Simulation summary

GaAs, substitutional tantalum on the gallium site, charge state +2 | HSE06 (remark: from a small supercell, whose images affect the defect strongly) | shortest Ta–As distance around Ta (×4): 2.48 Å | k<sub>stretch</sub>(Ta–As) for the 4 nearest As atoms: 10.0 eV/Å²